First-principles data

Ca7PbTi16O40 (space group Fmm2, No. 42) was studied in r2SCANh, where its E_form equals -3.3 eV/atom.
Dy3Au3Sb4 (space group I-43d, No. 220) was studied in HSE06 (remark: 4f levels left out), where its calculated smallest direct gap equals 1.13 eV.
ZnAl (space group R-3m, No. 166) was studied in r²SCAN, where its magnetic moment equals 0.0 Bohr magnetons per atom.
Within r²SCAN, a (100)-oriented surface of CaAl4 (space group I4/mmm, No. 139) (slab: large) is found to have a DFT-r2SCAN adsorption energy of atomic oxygen of -2.099 eV.
Within r²SCAN, a (011)-oriented surface of TiSnO4 (space group Pmn2_1, No. 31) is found to have a specific surface energy of 1.2 J/m^2.
A (001)-oriented surface of TaNb4C4 (space group I4/m, No. 87) was studied in RPBE, where its DFT (RPBE) adsorption energy for O* equals -1.116 eV.
A (011)-oriented surface of U(C2O4)2·2H2O (space group C2/c, No. 15) was studied in r2SCAN+rVV10, where its specific surface energy equals 0.5 J/m^2.
La12Bi3SbO28 (space group C2/m, No. 12) was studied in r2SCANh, where its calculated bandgap energy equals 2.9 eV.
ErBiCl6 (space group C2, No. 5) was studied in HSE06+D3 (remark: 4f levels left out), where its calculated bandgap energy equals 5.0 eV.
The (210) surface of NbBe (space group Pm-3m) was studied in r2SCAN+rVV10, where its electron work function equals 4.4 eV.
Within r²SCAN, AgMg8Al15O32 (space group R-3m, No. 166) is found to have a calculated density of 3.76 g/cc, an E_hull (compound itself excluded from the hull) of 22 meV per atom and a cohesive energy per atom of 5.97 eV/atom.
HfNbC (space group Pmn21) was studied in PBEsol, where its magnetic moment equals 0.0 Bohr magnetons per atom.
Sr2FeNbO6 (space group I4/m) was studied in r2SCAN+U, where its maximum atomic magnetic moment μ_max equals 4.02 μB, its saturation magnetisation μ_0M_s equals 0.00 T and its ferromagnetic stabilization energy relative to the lowest competing magnetic order equals -26 meV per magnetic atom.
Within r²SCAN, CaFe2B6 (space group Immm, No. 71) is found to have a magnetic moment of 0.0 Bohr magnetons per atom.
HfMoN (space group P4/nmm) was studied in r2SCAN, Reuss's bound at 300 K, where its bulk modulus (Reuss bound) at 300 K calculated with r²SCAN equals 260.4 GPa.
A (310)-oriented surface of Mo2MnB2 (space group P4/mbm, No. 127) was studied in r²SCAN, where its electron work function equals 4.3 eV.